Computed values

Compound  Symmetry  Method  Result
NdMn₂Ge₂  No. 139  r2SCAN meta-GGA  per-atom electron population of the occupied Ge(4p) states 3.3; germanium 4p band centre (filled states only, Fermi level at zero) -3.11 eV
CaMg₃Sn₂  No. 12  r2SCAN meta-GGA  per-atom electron population of the occupied Sn(5s) states 1.7; tin 5s band centre (filled states only, Fermi level at zero) -7.58 eV; per-atom electron population of the occupied Sn(5p) states 4.2; tin 5p band centre (filled states only, Fermi level at zero) -2.41 eV